First-principles data

SevenNet-0 (machine-learned potential) gives the neutral strontium vacancy (VSr) in SrAuF4 (strontium gold fluoride) in I4/mcm, tetragonal (24-atom supercell, referenced to the pure elements) a formation energy of 8.19 eV. r2SCAN predicts that the neutral titanium vacancy (VTi) in CNTiZr in R3m, rhombohedral (28-atom supercell, referenced to the pure elements) has a formation energy of 5.77 eV. HSE06 gives zirconium at the tin position (ZrSn) in L12 Ni3Sn (1/8 substitution) an electronic DOS in a window of about ±0.4 eV centered on the Fermi energy of 0.381 states/eV per atom. r2SCAN+D3(BJ) predicts that a two-dimensional (2D) nanosheet of HfS5Se3Sn3 in Pm, monoclinic (1L nanosheet) has a cleaving energy of 0.29 J/m^2.